We ran r²SCAN+rVV10 on cubic ScAgCuIn (space group #216) and found that its ΔE$_{f}$ is -0.3 eV per atom.
When tetragonal Mg$_{2}$Y$_{2}$HgAu$_{3}$ (space group #107) is calculated with TM, the mean atomic volume is 20 Å3/atom.
When triclinic CsH$_{2}$N (space group #1) is calculated with DFT (PBEsol), the mean atomic volume is 19 Å3/atom.
In experiments on FeGe2 (I4/mcm) at ambient pressure, the ordered moment is 1 μB (for Fe, 4.2 K, approximate). We ran r2SCAN meta-GGA on CuAl2-type FeGe$_{2}$ (at 6 GPa) and found that its DOS within ~0.2 eV of E$_{F}$ is 0.353 states/eV per atom, its spin polarisation near the Fermi level is -2.19 % and its maximum local spin moment is 1.721 μB.